{"compound": "Pt9Al2Sb", "space_group": "#123", "method": "r2SCAN", "interband contribution to ε_2 at 0.5 eV": 25, "interband contribution to ε_2 at 0.75 eV": 20, "interband contribution to ε_2 at 1 eV": 23, "interband contribution to ε_2 at 1.25 eV": 29, "interband contribution to ε_2 at 1.5 eV": 38, "interband contribution to ε_2 at 2 eV": 40}
{"compound": "MnCo2Al4", "space_group": "R-3m", "method": "r2SCAN", "real relative permittivity (n² − k²) at 633 nm": -1.6, "ε″(633 nm)": 17}
{"compound": "Ca2AgAu4Zn3", "space_group": "P-4m2", "method": "r2SCAN", "unscreened intraband plasma energy [eV]": 5.34, "lowest of the three principal unscreened plasma energies [eV]": 4.79, "lowest plasmon excitation energy [eV]": 8.15, "−ε_1/ε_2 at 633 nm": 1.8, "solar absorptance at zero transmittance [%]": 22, "daylight transmission at 10 nm thickness [%]": 38}
{"compound": "M-SbOF", "method": "r2SCAN+rVV10", "energy above the convex hull [meV/atom]": 0.0, "cohesive energy per atom [eV/atom]": 4.12, "ρ_calc [g/cm3]": 5.38, "ΔH_f (incl. SOC) [eV/atom]": -1.932}
{"compound": "C30H22Br8Cd2N4O12", "space_group": "P-1", "method": "r2SCAN+rVV10", "hydrostatic pressure coefficient of the energy gap [meV/GPa]": -36.2, "computed band-gap deformation potential dE_g/d ln V [eV]": 0.62, "computed dE_g^dir/d ln V [eV]": 0.81, "incompressibility K [GPa]": 17.0}
{"compound": "TiTe", "space_group": "#194", "method": "r2SCAN", "single-crystal elastic constant C11 [GPa]": 89.1, "single-crystal elastic constant C12 [GPa]": 21.8, "single-crystal elastic constant C13 [GPa]": 50.7, "single-crystal elastic constant C33 [GPa]": 140, "single-crystal elastic constant C44 [GPa]": 73.6}
{"compound": "ordered Mg0.5Zn0.5WN2", "space_group": "#164", "method": "r2SCAN", "m_h* (ab plane) [m₀]": 0.51, "hole effective mass along the c axis [m₀]": 0.81}
{"compound": "V6O7F5", "space_group": "#1", "method": "HSE06", "computed band gap [eV]": 1.5}
{"compound": "Cu3Co(OH)6Cl2", "space_group": "P21", "method": "r2SCAN+U", "total magnetic moment per atom [μB/atom]": 0.0}
{"compound": "Ca3MgAl", "space_group": "#63", "method": "r2SCAN", "density of states at the Fermi level [per eV per atom]": 0.66}
{"compound": "BaCaAs2", "space_group": "P-62m", "method": "r2SCAN+rVV10 shifted to the HSE06 gap", "index of refraction at 589 nm for light polarized perpendicular to the c-axis": 2.86, "index of refraction along c at a wavelength of 589 nm": 4.12}
{"compound": "Pd2Ag4Au5", "space_group": "C2/m", "method": "r2SCAN", "interband contribution to ε_2 at 0.5 eV": 65, "interband contribution to ε_2 at 0.75 eV": 33, "interband contribution to ε_2 at 1 eV": 23, "interband contribution to ε_2 at 1.25 eV": 16, "interband contribution to ε_2 at 1.5 eV": 13, "interband contribution to ε_2 at 2 eV": 10}